Computed values

graphite (0001), one impact of a neutral 14 eV Ar atom, target at 0 K, bombarded at 45° to the normal, line of incidence 2.00 and 1.01 Å from two C atoms in the top surface plane, depth zero at the highest host atom, negative on the vacuum side | r²SCAN molecular dynamics (remark: one trajectory, not a mean) | depth of the projectile (at 45.6 fs) -1.62 Å | depth of the projectile (at 57.7 fs) -1.79 Å | depth of the projectile (at 69.6 fs) -2.08 Å | depth of the projectile (at 81.5 fs) -2.42 Å | depth of the projectile (at 93.2 fs) -2.76 Å | depth of the projectile (at 105 fs) -3.11 Å
bare W(100), one impact of a neutral 25 eV He atom, incident along the normal, on a line that passes 1.46 Å from W at the top and 1.59 Å from W at the top, slab at 0 K, depths below the host's highest atom, negative above it | r²SCAN molecular dynamics (remark: one trajectory, not a mean) | depth of the projectile (at 0.4 fs) -3.17 Å | depth of the projectile (at 2.3 fs) -2.52 Å | depth of the projectile (at 4.1 fs) -1.87 Å | depth of the projectile (at 6.1 fs) -1.22 Å | depth of the projectile (at 8 fs) -0.58 Å | depth of the projectile (at 10.2 fs) 0.07 Å
bare Si(100), with buckled dimers (p(2×2)), one impact of a neutral 50 eV Ar atom, incident along the normal, aimed at a point 0.1 Å from the middle of the widest gap between the top atoms, on a line that passes 2.00 Å from Si 1.4 Å below the top and 0.10 Å from Si 2.7 Å below the top, slab at 0 K, depths below the host's highest atom, negative above it | r²SCAN molecular dynamics (remark: the slab is thin for this impact; one trajectory, not a mean) | depth of the projectile (at 0.8 fs) -2.17 Å | depth of the projectile (at 5 fs) -1.52 Å | depth of the projectile (at 9.2 fs) -0.87 Å | depth of the projectile (at 13.4 fs) -0.22 Å | depth of the projectile (at 17.7 fs) 0.43 Å | depth of the projectile (at 22.3 fs) 1.07 Å
monolayer of MoS2, one impact of a neutral 25 eV H atom, incident along the normal, on a line that passes 1.44 Å from S at the top and 1.89 Å from S at the top, slab at 0 K, depths below the host's highest atom, negative above it | r²SCAN molecular dynamics (remark: one trajectory, not a mean) | depth of the projectile (at 5.6 fs) 1.12 Å | depth of the projectile (at 6.1 fs) 1.48 Å | depth of the projectile (at 7.4 fs) 2.37 Å | depth of the projectile (at 9.3 fs) 3.62 Å | depth of the projectile (at 10.2 fs) 4.25 Å | depth of the projectile (at 12 fs) 5.50 Å
adsorbate-free Pt(111), one impact of a neutral 14.3 eV Xe atom, target at 0 K, bombarded at 45° to the normal, line of incidence 0.94 and 1.90 Å from two Pt atoms in the top surface plane, depth zero at the highest host atom, negative on the vacuum side | r²SCAN molecular dynamics (remark: one trajectory, not a mean) | depth of the projectile (at 1.3 fs) -4.23 Å | depth of the projectile (at 16.5 fs) -3.73 Å | depth of the projectile (at 30.6 fs) -3.27 Å | depth of the projectile (at 44.7 fs) -2.81 Å | depth of the projectile (at 59 fs) -2.35 Å | depth of the projectile (at 74 fs) -1.94 Å
bare Cu(111), one impact of a neutral 15 eV Ar atom, incident along the normal, aimed at a point 0.1 Å from the middle of the widest gap between the top atoms, on a line that passes 1.36 Å from Cu at the top and 1.47 Å from Cu at the top, slab at 0 K, depths below the host's highest atom, negative above it | r²SCAN molecular dynamics (remark: one trajectory, not a mean) | depth of the projectile (at 65.5 fs) -0.85 Å | depth of the projectile (at 88.9 fs) -1.44 Å | depth of the projectile (at 110.4 fs) -2.10 Å | depth of the projectile (at 130.5 fs) -2.75 Å | depth of the projectile (at 150.5 fs) -3.40 Å
bare monoclinic HfO2(-111), one impact of a neutral 15 eV Ar atom, incident along the normal, aimed at a point 0.1 Å from the highest Hf atom, on a line that passes 1.69 Å from O at the top and 0.10 Å from Hf 0.9 Å below the top, slab at 0 K, depths below the host's highest atom, negative above it | r²SCAN molecular dynamics (remark: one trajectory, not a mean) | depth of the projectile (at 51.3 fs) -1.22 Å | depth of the projectile (at 62.6 fs) -1.85 Å | depth of the projectile (at 73.5 fs) -2.47 Å
structurally rearranged amorphous Si₃N₄ surface bearing NH₂ and NH groups, one impact of a neutral 25 eV Ar atom, incident along the normal, on a line that passes 1.32 Å from N 3.1 Å below the top and 1.86 Å from N 2.8 Å below the top, slab at 0 K, depths below the host's highest atom, negative above it | r²SCAN molecular dynamics (remark: one trajectory, not a mean; a learned potential made the glass) | depth of the projectile (at 1.2 fs) -0.95 Å | depth of the projectile (at 7.1 fs) -0.30 Å | depth of the projectile (at 13 fs) 0.35 Å | depth of the projectile (at 19 fs) 1.00 Å | depth of the projectile (at 25.2 fs) 1.64 Å | depth of the projectile (at 33.8 fs) 2.34 Å
rearranged form of amorphous SiO2 with F, one impact of a neutral 5 eV F atom, incident along the normal, aimed at a point 0.1 Å from the highest Si atom, on a line that passes 0.89 Å from F 0.8 Å above the top and 0.10 Å from Si 0.4 Å below the top, slab at 0 K, depths below the host's highest atom, negative above it | r²SCAN molecular dynamics (remark: one trajectory, not a mean; a learned potential made the glass) | depth of the projectile (at 1.3 fs) -3.55 Å | depth of the projectile (at 10.1 fs) -2.92 Å | depth of the projectile (at 19 fs) -2.30 Å | depth of the projectile (at 24.8 fs) -1.95 Å | depth of the projectile (at 32.3 fs) -1.66 Å | depth of the projectile (at 47 fs) -1.26 Å